formula	space group	case	method	result	observed
zinc-doped GaSb with a dopant concentration of 10^20.6 cm⁻³, annealed at 400 °C after growth at 700 °C, an anion share of 1 and a hydrogen partial pressure of 10^−1 bar	-	-	HSE (33% exact exchange) defect energies in mass action	log₁₀(p/cm⁻³) 20.42; log₁₀ of the concentration of compensating charges in cm⁻³ 20.14; log₁₀ of the solubility C_sol in cm⁻³ 20.75; supersaturation Δμ -0.0577 eV	-
cubic AgIn5S8	-	-	r2SCAN meta-GGA	volume per atom 23.0 Å3/atom	-
Li2PtSb	F-43m	(110) surface	r2SCAN+rVV10	surface formation energy 0.92 J/m²	-
GaAlSeS2	R-3m	-	optB86b-vdW	enthalpy of formation -0.85 eV/atom	-
SiC: 4H-SiC with 2 C, 1 F and 1 N added, in charge state +1, structure 1941b6	-	-	our DFT code (PBEsol)	energy referenced to the starting point -0.79 eV	-
NiAsP	P2_13	-	r2SCAN meta-GGA	volume per atom 14.6 Å3/atom	-
UAu2In	Fm-3m	-	DFT (PBEsol)	energy to promote an f electron to empty band states (Hubbard-I limit) 0.1 eV	-
Cu(0.11% Zr) alloy with 120 nm grains separated by Σ5(100) twist boundaries	-	-	PBE activation and segregation energies in a Korhonen-type stress, solute and void model	log₁₀(τ/h) 3.51	-
Pt2BeAl	Fm-3m	-	r2SCAN meta-GGA	magnetization M 0.00 μB per atom	-
beta-CdIn2Se4	I-4	Ag interstitial defect (Ag_i)	r2SCAN+rVV10	binding energy of a single interstitial Ag atom -1.10 eV; relaxation volume of one Ag interstitial 33.9 Å3; total magnetic moment of the cell with one extra Ag atom relative to the pristine cell 0.00 μ_B	-
cubic antiperovskite La3AlN(2 1 1) surface	-	-	r2SCAN+rVV10	surface formation energy 1.18 J/m²	-
SrNiN(1 0 1) surface	P4_2/mmc	-	r2SCAN meta-GGA	surface formation energy 1.09 J/m²	-
RbSnTeCl	Pmm2	-	HSE06 hybrid DFT	enthalpy of formation -1.13 eV/atom	-
ThTcRuP2	Pnma	-	r2SCAN meta-GGA	magnetization M 0.00 μB per atom	-
Ge: germanium with 2 O and 1 Si added, structure 1ca9a8	-	-	our DFT code (PBEsol)	energy referenced to the starting point 0.39 eV	-
K3MnO4	I-42m	-	r2SCAN+U	enthalpy of formation -1.75 eV/atom	-
InTiAsO6	P312	compare: mixture	DFT (PBE)	equilibrium volume V0 (GGA-PBE) 11.25 Å3/atom; energy of formation calculated with the PBE functional -1.882 eV/atom	-
CaScGe2	Pmmn	-	DFT (PBEsol)	D_calc 4.55 g/cm³; density of states at the Fermi level 0.44 per eV per atom	-
1T-SiTe2	-	-	r2SCAN+rVV10	D_calc 5.62 g/cm³; E_hull (compound itself excluded from the hull) 122 meV per atom; cohesive energy 3.24 eV/atom; density of states at the Fermi level 0.49 per eV per atom	SiTe2 (CdI2 type, P-3m1): density = 4.39 g/cm³ (pycnometry)
Ge impurity in strained Si(001) under As (ε = −1.5%, Δμ_As = −0.13 eV)	-	-	our DFT code (LDA)	surface energy per unit area 0.501 J/m²; surface-clearing potential -0.950 eV; avg. surface stress 1.88 N/m; chemical-potential margin to the nearest phase boundary 0.82 eV; energy change upon segregation ΔE_seg -0.00457 eV	-
B2 MgAu(1 1 0) surface	Pm-3m	-	RPBE	RPBE energy barrier for NH3 dissociation from the molecularly adsorbed state 1.48 eV; activation barrier Ea for dissociating gaseous NH3 on the surface, calculated with the RPBE functional 1.00 eV; dissociative chemisorption energy of NH3 with fragments on neighbouring sites at the RPBE level -0.09 eV; NH3 dissociation TS energy (RPBE) 1.00 eV; non-dissociative NH3 adsorption energy with the RPBE functional -0.48 eV	-
HfN on 2.6 nm HfO2 and 0.5 nm SiO2, oxygen plane with 2 C and 1 N, second plane with 1 C and 3 vacant	-	-	VASP (PBE)	threshold gate voltage -0.0764 V; base-10 logarithm of the gate leakage current density -4.51 A/cm²; effective work function 4.13 eV	-
ZrOS(1 1 1) surface	P2_13	-	r2SCAN meta-GGA	surface formation energy 0.86 J/m²	-
niobium-doped WSe2 with a dopant concentration of 10^20.7 cm⁻³, annealed at 425 °C after growth at 1100 °C, an anion share of 0.3 and a hydrogen partial pressure of 10^−3.5 bar	-	-	VASP (PBEsol)	log₁₀(p/cm⁻³) 20.70; acceptor level EA 0.0789 eV; log₁₀ of the solubility C_sol in cm⁻³ 21.23; supersaturation Δμ -0.383 eV	-
H in W containing 100 ppm Hf at 285 °C	-	-	PBE with harmonic transition-state theory and trapping	log₁₀ of the apparent diffusion constant in m²·s⁻¹ -8.502; base-10 logarithm of the permeability coefficient in mol/(m s Pa^½) -17.78	-
Ca2AgGa	Amm2	-	r2SCAN meta-GGA	magnetization M 0.00 μB per atom	-
20-micron film of diamond-structure carbon containing 4 × 10¹⁵ dopants per cm³	-	-	DFT (PBEsol)	formation enthalpy from the binaries 0.0 meV per atom	-
Li4Re4O7SeF16	Pm	-	r2SCAN+rVV10	enthalpy of formation -2.37 eV/atom	-
LaCuTe2	Pnma	-	r2SCAN meta-GGA	calculated band gap Eg 1.16 eV	-
LiAsTeO6	P312	-	r2SCAN+rVV10	electron effective mass 0.48 m0	-
MoIrPd	P-3m1	(0001) surface	PET-MAD, on a structure that it relaxed and DFT didn't	adsorption energy of atomic hydrogen with the structure optimized and evaluated by a machine-learning potential -0.17 eV; ΔE_ads of CO (ML potential for both geometry optimisation and energy) -1.17 eV; difference in adsorption energies (H minus CO) from geometry optimisation with a machine-learned force field 1.00 eV	-
GaAs, doped with 10^19.18 cm⁻³ Mg, grown at 550 °C with anion share 0.5 and 10^−1 bar of hydrogen, annealed at 450 °C	-	-	VASP (PBEsol)	log₁₀(p/cm⁻³) 19.18; log₁₀ of the concentration of compensating charges in cm⁻³ 14.09; supersaturation Δμ 0.0965 eV	-